DFT results

[r2SCAN meta-GGA] CrMn (Imma): max. atomic-sphere spin moment m_s = 3.69 Bohr magnetons
[r²SCAN+rVV10] Ir(HF2)F4 (C2/m): max. atomic-sphere spin moment m_s = 0.86 Bohr magnetons
[r2SCAN meta-GGA] Na2MnNpSe4 (P2/m): max. atomic-sphere spin moment m_s = 4.45 Bohr magnetons
[r²SCAN+rVV10] Rb2PaI4Br2 (C2/m): max. atomic-sphere spin moment m_s = 0.98 Bohr magnetons
[r²SCAN+rVV10] Li3Y3USe8 (R-3m): max. atomic-sphere spin moment m_s = 1.98 Bohr magnetons, average spin splitting within 1 eV below the valence band maximum = 0.021 eV, average spin splitting in the lowest 1 eV of unoccupied states = 0.015 eV, energy by which the best altermagnetic configuration is favored over the best non-altermagnetic one = -1.0 meV per magnetic atom
[r²SCAN+U] TlZnMoF6 (Imma): max. atomic-sphere spin moment m_s = 1.74 Bohr magnetons, average spin splitting within 1 eV below the valence band maximum = 0.017 eV, average spin splitting in the lowest 1 eV of unoccupied states = 0.002 eV, energy by which the best altermagnetic configuration is favored over the best non-altermagnetic one = -0.1 meV per magnetic atom
[r2SCAN meta-GGA] Mg2MnPd3 (C2/m): max. atomic-sphere spin moment m_s = 4.19 Bohr magnetons
[r²SCAN+U+rVV10] MnUI6 (P-31m): max. atomic-sphere spin moment m_s = 4.60 Bohr magnetons
[r²SCAN+U] Cu2CdB2O6 (P2_1/c): max. atomic-sphere spin moment m_s = 0.71 Bohr magnetons, energy by which the best altermagnetic configuration is favored over the best non-altermagnetic one = -2.9 meV per magnetic atom
[r2SCAN meta-GGA] La3Fe8B6 (Fmmm): max. atomic-sphere spin moment m_s = 2.39 Bohr magnetons
[r²SCAN+rVV10] PuH2Br (R-3m): max. atomic-sphere spin moment m_s = 4.24 Bohr magnetons
[r2SCAN meta-GGA] CaCr2P2 (I4/mmm): max. atomic-sphere spin moment m_s = 2.65 Bohr magnetons